First-principles data

Hf3SnSe8 (space group P2) / DFT-r2SCAN / cell volume per atom 25.5 Å3/atom
tetragonal CuGa₃As₂Te₂ (space group P4̄m2), biaxially strained by +0.5% in the (110) plane / PET-OMat-S+D3(BJ) (machine-learned potential) (remark: without LO-TO splitting) / highest phonon wavenumber at q = 0 (without LO–TO splitting) 255 1/cm
LiTlS (space group P3m1) / HSEsol (remark: doubtful: the k-points may have missed a band edge, or a crossing of bands) / theoretical band gap Eg 1.85 eV
orthorhombic CaNi₂Si (space group Pmmn) / PET-OMat-S (machine-learned potential) / E_form -0.53 eV per atom
tetragonal KTlH₂Br₄ (space group I422), constrained to the KTlH₂Cl₄ lattice / DFT-HSE06 / theoretical smallest direct gap 4.352 eV
monoclinic Mn₄ZnSSeTe₃ (space group Cm) / DFT-r2SCAN (remark: not the ground state) / total magnetic moment per atom 2.00 μ_B/atom
cubic Sc₄Cu₃Ag (space group Im3̄m) / DFT (LDA) / transverse acoustic velocity vT in polycrystalline form 2.621 km s⁻¹ / elastic-constant Debye temperature TD 342.8 K
trigonal BaGe₂ (space group P3̄m1) / HSE12s (remark: without LO-TO splitting) / highest phonon wavenumber at q = 0 (without LO–TO splitting) 223 1/cm
monoclinic Ge₂SnTe₃S (space group Cm) / DFT-PBEsol / electronic DOS in a window of about ±0.4 eV centered on the Fermi energy 0.369 states/eV per atom / G_Hill 13.42 GPa / Young's modulus (Voigt–Reuss–Hill average) 35.71 GPa / highest Γ-point phonon frequency of the simulation cell 239.2 1/cm / excess enthalpy over a mechanical mixture of C2/m Ge₂SnTe₄ and C2/m Ge₂SnS₄ 9.790 meV per atom / ν (Hill average) 0.330
tetragonal AgGaSe₂ (space group P4̄m2) / optB88-vdW / theoretical band gap Eg 0.00 eV [observed: AgGaSe2 (I-42d): band gap = 1.83 eV (direct)]
trigonal Sn₄Ge₇Si (space group P3m1), biaxially strained by -2% in the (0001) plane / WC / theoretical band gap Eg 0.00 eV
monoclinic Ag₃Al₅ (space group P2/m) / DFT-r2SCAN / cell volume per atom 16.4 Å3/atom
monoclinic YScC (space group P2/m) / PET-MAD-S 1.6 (machine-learned potential) / cell volume per atom 20.5 Å3/atom
Bi2In2S5O (space group P1), -0.75% biaxial strain in the (010) plane / DFT-r2SCAN / unit-cell parameter a 6.418 Å / lattice parameter b 6.692 Å / lattice constant c 6.811 Å / density 5.875 g/cm³ / ⟨dNN⟩ 2.379 Å / shortest O–neighbor distance in the first coordination shell 2.116 Å
rhombohedral MgZn₄S₃Se₂ (space group R3m), [11̄00] axis strained by +3.6%, remaining dimensions unchanged / GW (G0W0 from r2SCAN) / theoretical band gap Eg 2.81 eV
trigonal Ni₃Ga₂Zn (space group P3̄m1) / DFT-r2SCAN / density 8.930 g/cm³ / ⟨dNN⟩ 2.460 Å / unit-cell parameter a 4.052 Å / lattice constant c 4.981 Å / average distance from the Zn site to its 8 nearest neighbors 2.500 Å
rhombohedral Zr₂VCr (space group R3̄m) / rev-vdW-DF2 / electronic DOS in a window of about ±0.4 eV centered on the Fermi energy 1.464 states/eV per atom / spin polarisation near the Fermi level -25.21 % / largest local magnetic moment (spin contribution) 1.724 μB
rhombohedral GaAl₂BP₄ (space group R3m), biaxially strained by -1.2% in the (0001) plane / DFT-PBEsol (remark: doubtful) / average ε∞ 9.660 / static refractive index n(0) averaged over directions 3.108
NbMo2Ru (space group Ama2) / MS-PBEl / cell volume per atom 15.7 Å3/atom
orthorhombic GeSiO₄ (space group P222₁), constrained to the SnSiO₄ lattice / DFT-HSE06 / ⟨dNN⟩ 1.665 Å / average distance from the Ge site to its 4 nearest neighbors 1.741 Å
tetragonal SrRuNiSi₂ (space group I4̄m2) / PET-OMat-S (machine-learned potential) / lowest optical-branch frequency at the BZ center (negative for an imaginary mode) 141.7 1/cm
In6Sb2Se3S (space group Amm2) / DFT-r2SCAN / electronic DOS in a window of about ±0.4 eV centered on the Fermi energy 0.302 states/eV per atom / highest Γ-point phonon frequency of the simulation cell 204.0 1/cm
orthorhombic SrCa₂MgO₄ (space group Cmmm) / DFT-HSE06 / theoretical band gap Eg 5.10 eV
Al2NP (space group Cm), -2% uniaxial strain along [100] / DFT-PBEsol / cell volume per atom 14.5 Å3/atom